## CoAg3Cu2Sn6 intermetallic in P-3m1, trigonal
r2SCAN+rVV10 results
DOS within ~0.4 eV of EF: 0.422 states/eV per atom

## MnZnPI in Cm, +1.5% biaxial strain in the (010) plane
GGA-PBE results
DOS within ~0.4 eV of EF: 0.175 states/eV per atom
largest local spin magnetic moment μ_spin: 3.928 Bohr magnetons
energy relative to the unstrained structure: 1.525 meV/atom
avg. in-plane stress (+ = tension): 0.675 GPa

## Ti6C5N in P-3m1, trigonal
LDA results
DOS within ~0.4 eV of EF: 0.210 states/eV per atom

## Si8C7Ge in Pm, monoclinic, -1% isotropic strain within the (100) plane
GGA-PBE results
DOS within ~0.4 eV of EF: 0.073 states/eV per atom
energy relative to the unstrained structure: 2.889 meV/atom
avg. in-plane stress (+ = tension): -3.993 GPa

## MgAl3B8 (magnesium aluminum boride) in Pmmm, orthorhombic
optB88-vdW results
remark: doubtful
DOS within ~0.4 eV of EF: 0.103 states/eV per atom

## TaW2MoSe8 (tantalum tungsten molybdenum selenide) in P3m1, trigonal
GFN1-xTB (tight binding) results
DOS within ~0.4 eV of EF: 0.293 states/eV per atom

## Co3Ni2Si10 (cobalt nickel silicide) in R-3m, rhombohedral, -4.5% isotropic strain within the (11-20) plane
LDA results
DOS within ~0.4 eV of EF: 0.211 states/eV per atom
avg. in-plane stress (+ = tension): -20.41 GPa

## HfV2H4 (hafnium vanadium hydride) in I4_1/a, tetragonal, under biaxial strain of -1.5% in the (001) plane, other dimensions fixed
r²SCAN results
DOS within ~0.4 eV of EF: 0.421 states/eV per atom
energy relative to the unstrained structure: 5.118 meV/atom
avg. in-plane stress (+ = tension): -6.526 GPa

## CoPt3Ni2Cu6 intermetallic in Pmm2, orthorhombic, +2.4% isotropic strain within the (100) plane
GGA-PBEsol results
DOS within ~0.4 eV of EF: 0.829 states/eV per atom
spin polarisation in the vicinity of the Fermi level: -22.10 %
largest local spin magnetic moment μ_spin: 1.639 Bohr magnetons
avg. in-plane stress (+ = tension): 7.604 GPa

## WCoGe (tungsten cobalt germanide) in P-62m, hexagonal, spin-unpolarized
GGA-PBE results
DOS within ~0.4 eV of EF: 1.132 states/eV per atom
E − E(FM start): 8.09 meV per Co atom

## TaMo2Cu2Al6 in Cm, +1.6% biaxial strain in the (001) plane, other dimensions held
GGA-PBE results
DOS within ~0.4 eV of EF: 0.471 states/eV per atom
energy relative to the unstrained structure: 6.918 meV/atom
avg. in-plane stress (+ = tension): 4.526 GPa

## Cu7Al2Ga2 intermetallic in P-6m2, hexagonal, +3% uniaxial strain parallel to [1-100]
PBE+D3(BJ) results
DOS within ~0.4 eV of EF: 0.230 states/eV per atom

## Na2FeCdAs2 (sodium iron cadmium arsenide) in P-4m2, tetragonal, AFM stacking of FM (100) layers
GGA-PBEsol results
remark: doubtful
DOS within ~0.4 eV of EF: 0.657 states/eV per atom

## Zr3W3Al2C4 in P-3m1, on the lattice of Ti3W3Al2C4
LDA results
DOS within ~0.4 eV of EF: 0.317 states/eV per atom

## Hf5Si3 (hafnium silicide) in P6_3/mcm, hexagonal
GGA-PBE results
DOS within ~0.4 eV of EF: 0.497 states/eV per atom

## IrNi7Si8 in Cm, at 4 GPa
r²SCAN results
DOS within ~0.4 eV of EF: 0.241 states/eV per atom

## HfZrC2 in Cm
LDA results
DOS within ~0.4 eV of EF: 0.154 states/eV per atom

## WVO4 (tungsten vanadium oxide) in Pmn2_1, orthorhombic, +3% isotropic strain within the (010) plane
GGA-PBE results
DOS within ~0.4 eV of EF: 0.465 states/eV per atom
spin polarisation in the vicinity of the Fermi level: 40.32 %
largest local spin magnetic moment μ_spin: 1.631 Bohr magnetons
energy relative to the unstrained structure: 16.35 meV/atom
avg. in-plane stress (+ = tension): 8.091 GPa

## PbSi2Ge3 in Cm, monoclinic, +0.75% isotropic strain within the (100) plane
GGA-PBE results
DOS within ~0.4 eV of EF: 0.118 states/eV per atom
energy relative to the unstrained structure: 0.879 meV/atom
avg. in-plane stress (+ = tension): 0.731 GPa

## LaRu3Si2 in P6/mmm, started as P63/m
GGA-PBE results
DOS within ~0.4 eV of EF: 0.850 states/eV per atom

## La5Sn3 intermetallic in P6_3/mcm, hexagonal
PBE+D3(BJ) results
DOS within ~0.4 eV of EF: 1.093 states/eV per atom

## gamma′-Fe4C in Pm-3m, no spin
GGA-PBE results
DOS within ~0.4 eV of EF: 2.066 states/eV per atom
E − EFM (reference started ferromagnetic): 312.1 meV per Fe atom

## Fe4O5 (iron oxide) in Cmcm, orthorhombic
GGA-PBE results
remark: not the ground state; doubtful: the average over energy may be far from the value at the Fermi level itself, and can even change the other way
DOS within ~0.4 eV of EF: 0.752 states/eV per atom
spin polarisation in the vicinity of the Fermi level: -48.59 %

## RuCuAl2 intermetallic in Cmmm, orthorhombic
SCAN results
DOS within ~0.4 eV of EF: 0.290 states/eV per atom

## MnFePtCo in Pmmm
r2SCAN+rVV10 results
remark: doubtful: the average over energy may be far from the value at the Fermi level itself, and can even change the other way
DOS within ~0.4 eV of EF: 0.794 states/eV per atom

## W3Hf2Si10 (tungsten hafnium silicide) in C2/m, monoclinic
revTPSS results
DOS within ~0.4 eV of EF: 0.268 states/eV per atom

## ordered Ta0.25Nb0.75Co2 in P-4m2, tetragonal
GGA-PBE results
DOS within ~0.4 eV of EF: 1.437 states/eV per atom

## MoReS3Se in Pm, monoclinic, +1% isotropic strain within the (001) plane
GGA-PBE results
DOS within ~0.4 eV of EF: 0.429 states/eV per atom

## Ti3Al3C5 in P63/mmc, at 5 GPa
GGA-PBEsol results
DOS within ~0.4 eV of EF: 0.130 states/eV per atom

## LiMn2O4 in Imma
PBE+U results
remark: not the ground state
DOS within ~0.4 eV of EF: 0.159 states/eV per atom
spin polarisation in the vicinity of the Fermi level: 100 %
largest local spin magnetic moment μ_spin: 3.768 Bohr magnetons

## NbMoCu3Al3 intermetallic in Pm, monoclinic
SCAN results
DOS within ~0.4 eV of EF: 0.510 states/eV per atom

## Ti4Ta3VC8 in C2/m, +2.4% uniaxial strain along [001]
LDA results
remark: doubtful: the average over energy may be far from the value at the Fermi level itself, and can even change the other way
DOS within ~0.4 eV of EF: 0.353 states/eV per atom